Task: estimate the DFT (r2SCAN) result for an O atom (bonded to 2 In, 1 Ga and 1 Zn; 3.27 Å from the defect) at an O vacancy holding one H (charge +1; as H on metal; the missing O was bonded to 1 In, 1 Ga and 1 Zn; nearest metals In at 1.7 Å, Ga at 2.1 Å, Zn at 2.2 Å, Zn at 2.8 Å and Ga at 3.0 Å) in a-InGaZnO4 (cooling rate 3 K/ps) (remark: such values missed their lab check; a learned potential made the glass).
Answer: quadrupole coupling C_Q of ¹⁷O -3.14 MHz and field-gradient asymmetry η 0.26